First-principles data

M'-YTaO4 in P2/c, (010) surface, 16.3 Å film by DFT (PBEsol) -> electron affinity χ 3.52 eV
O3-sodium cobalt oxide in R-3m, no. 166 by MACE-MPA-0 (machine-learned potential) -> mean atomic volume 10.0 Å³ per atom
(110)-oriented Pb2SnSe2Te surface in I4/mmm, no. 139, 12.2 Å film by DFT (LDA) -> electron affinity χ 3.96 eV
(0001)-oriented corundum-type diindium trioxide surface in R-3c, no. 167, 9.7 Å film by DFT (PBEsol) -> surface energy 1.20 J m-2
wurtzite AlAs in P63mc, neutral Al-on-As antisite, 36-atom cell by DFT (PBE) (remark: doubtful) -> net magnetic moment of the simulation cell (spin only) 0.499 μ_B, largest single-site spin moment (m_max) 0.047 μ_B
CoC2N2S2 in C2/m, no. 12 by rVV10 -> mean layer spacing 5.703 angstrom
c-boron nitride by DFT (PBEsol) -> unit cell dimension a 3.607 angstrom, calculated density 3.511 g/cm3, average nearest-neighbor distance 1.562 angstrom, minimum nearest-neighbour distance 1.562 angstrom [measured: a = 3.615 Å (zinc blende, high-pressure form), density = 3.5 g/cm³ (cubic, 298 K)]
PdNiSi2 in Pmn21, (100) surface, 5.1 Å film by DFT (PBEsol) -> average nearest-neighbor distance 2.278 angstrom, z_max − z_min of the slab's atomic positions 3.413 angstrom, minimum nearest-neighbour distance 2.225 angstrom
Co3Cu3Sn2 in Pmm2 by DFT (PBEsol) -> N(E) within ~0.4 eV of EF 0.900 states/eV per atom, spin polarization around the Fermi energy -40.71 %, largest single-site spin moment (m_max) 1.007 μ_B
hafnium niobium nitride (HfNbN2) in P3m1, no. 156, neutral point defect V_N, 36-atom cell by DFT (PBEsol) -> N(E) within ~0.4 eV of EF 0.364 states/eV per atom
In2SeS in P-3m1 by HSE06@PBE -> calculated bandgap 1.19 eV
(11-20)-oriented NiAs-type SnCu surface, 6.2 Å film by DFT (PBE) -> N(E) within ~0.2 eV of EF 0.536 states/eV per atom
magnesium hafnium oxide (MgHf2O5) in Cmcm, no. 63, (001) surface plane, 10.4 Å film by rSCAN (remark: doubtful: it includes the strain energy of another functional's geometry) -> surface energy 1.94 J m-2
Ge2N2O in Cmc21, (010) surface, 8.8 Å film by DFT (PBE) -> ionization potential 6.58 eV
sodium silver cobalt oxide (NaAgCo2O4) in C2/m, no. 12 by PET-MAD-S 1.6 (machine-learned potential) -> GH 54.78 GPa, VRH Young's modulus 148.2 GPa, polycrystalline Poisson's ratio ν (Hill average) 0.353, polycrystalline longitudinal sound velocity 6.064 km s⁻¹, shear sound speed (polycrystalline) 2.890 km s⁻¹, Debye temperature from elastic constants 450.8 K
La3Y3TaNbO14 in P1 by DFT (PBE) -> reciprocal of the direction-averaged inverse hole effective mass 1.950 m_0
(010)-oriented InAl2P2As surface in Imm2, no. 44, 12.0 Å film by MACE-MPA-0+D3(BJ) (machine-learned potential) -> surface energy 1.05 J m-2
CoCu2 in C2/m by DFT (PBEsol) -> formation enthalpy 0.12 eV per atom
rock-salt ZrN in Fm-3m, B substituting for N, 1 in 16 by DFT (PBEsol) (remark: doubtful) -> substitutional energy 2.52 eV
K3B2Ta2NbO12 in Amm2 by DFT (PBE) (remark: doubtful: it includes the strain energy of another functional's geometry) -> enthalpy of mixing ΔH_mix from the P-62m end members K3B2Ta3O12 and K3B2Nb3O12 0.038 meV/atom
scandium indium nitride (Sc4InN5) in C2/m, no. 12, (100) surface plane, 18.4 Å film by DFT (PBEsol) -> workfunction 3.40 eV
sodium platinum hydride (Na2PtH6) in Fm-3m, no. 225, (110) surface plane, 5.1 Å film by DFT (r2SCAN) -> ionization potential 6.41 eV
BaPb3 in R-3m, (0001) surface, 14.2 Å film by DFT (LDA) -> workfunction 3.44 eV
hafnium zirconium sulfide (Hf3Zr2S10) in C2/m, no. 12 by vdW-DF-C09 (remark: doubtful) -> electron band mass 0.57 m_0
(001)-oriented MoSi2-type Ti2Zn surface, 5.4 Å film by DFT (PBE) -> N(E) within ~0.2 eV of EF 2.586 states/eV per atom
gold (Au) in Fm-3m, no. 225, (001) surface plane, 6.2 Å film by revPBE+D3(BJ) -> surface energy 1.95 J m-2 [measured: Au (Fm-3m): mean surface energy = 1.41 J/m² (near melting point)]
HfSnO4 in P21/m, (010) surface, 7.0 Å film by DFT (PBEsol) -> electron affinity χ 4.45 eV
(100)-oriented ScCu2PS2 surface in I4/mmm, no. 139, 7.3 Å film by PET-OMat-S (machine-learned potential) -> surface energy 0.64 J m-2
rhenium(VI) oxide (ReO3) in P6_322, no. 182, point defect Ta_Re, under +1.5% of biaxial strain in the (0001) plane, 1 in 6 by DFT (PBEsol) (remark: doubtful) -> substitutional energy -3.56 eV
CdSnTe2 in P2/m, neutral Sn-on-Te antisite (site 4 of 4), 24-atom cell by DFT (PBE) -> mean outward relaxation of the nearest neighbours around the defect -0.074 angstrom, maximum host-atom displacement Δr_max 0.333 angstrom
zirconium titanium carbide (ZrTi2C3) in P-3m1, no. 164, (10-10) surface plane, 8.2 Å film by DFT (r2SCAN) (remark: doubtful: it includes the strain energy of another functional's geometry) -> surface energy 4.12 J m-2
CuAl2SiN4 in P-6m2, (11-20) surface, 7.9 Å film by DFT (PBEsol) -> N(E) within ~0.2 eV of EF 0.182 states/eV per atom